Random substitution of tantalum by bromine in tantalum (Im$\bar{3}$m) (6.0 defects per 100 lattice sites) was studied in GGA-PBEsol, where its r.m.s. atomic displacement √⟨u²⟩ relative to the lattice sites equals 0.13 Å and its largest principal strain against the perfect crystal at equal volume, in any cell, uncertain by up to 2 points equals 0.5 %. Within GGA-PBEsol, random substitution of aluminum by sulfur in nickel monoaluminide (Pm$\bar{3}$m) (2.8 defects per 100 lattice sites, i.e. 6% of the Al sublattice) is found to have a r.m.s. atomic displacement √⟨u²⟩ relative to the lattice sites of 0.05 Å and a largest principal strain against the perfect crystal at equal volume, in any cell, uncertain by up to 2 points of 0.3 %. Site-exchange disorder in Al$_{2}$Ti (Cmmm) (S = -0.01, where S = 1 is full order and S = 0 a random alloy, magnetic moments started ferromagnetic) was studied in GGA-PBEsol (remark: relaxed without spin), where its r.m.s. atomic displacement √⟨u²⟩ relative to the lattice sites equals 0.12 Å and its largest principal strain against the perfect crystal at equal volume, in any cell, uncertain by up to 2 points equals 2.6 %. Random substitution of ruthenium by zinc in ruthenium aluminide (Pm$\bar{3}$m) (11.8 defects per 100 lattice sites, i.e. 24% of the Ru sublattice) was studied in GGA-PBEsol, where its r.m.s. atomic displacement √⟨u²⟩ relative to the lattice sites equals 0.12 Å and its largest principal strain against the perfect crystal at equal volume, in any cell, uncertain by up to 2 points equals 0.7 %. Random substitution of cobalt by rhodium in cobalt disilicide (Fm$\bar{3}$m) (2.9 defects per 100 lattice sites, i.e. 9% of the Co sublattice) was studied in GGA-PBEsol, where its r.m.s. atomic displacement √⟨u²⟩ relative to the lattice sites equals 0.06 Å and its largest principal strain against the perfect crystal at equal volume, in any cell, uncertain by up to 2 points equals 0.4 %. Randomly placed F atoms on Ru sites in Ru (P63/mmc) (3.1 per 100 lattice sites) was studied in GGA-PBEsol (remark: many defects may have changed form on relaxing), where its r.m.s. atomic displacement √⟨u²⟩ relative to the lattice sites equals 0.13 Å and its largest principal strain against the perfect crystal at equal volume, in any cell, uncertain by up to 2 points equals 0.2 %. Within GGA-PBEsol, random substitution of iridium by antimony in iridium (Fm$\bar{3}$m) (12.0 defects per 100 lattice sites) is found to have a r.m.s. atomic displacement √⟨u²⟩ relative to the lattice sites of 0.10 Å and a largest principal strain against the perfect crystal at equal volume, in any cell, uncertain by up to 2 points of 0.2 %. Within GGA-PBEsol, random substitution of copper by silver in copper (Fm$\bar{3}$m) (5.8 defects per 100 lattice sites) is found to have a r.m.s. atomic displacement √⟨u²⟩ relative to the lattice sites of 0.06 Å and a largest principal strain against the perfect crystal at equal volume, in any cell, uncertain by up to 2 points of 1.9 %.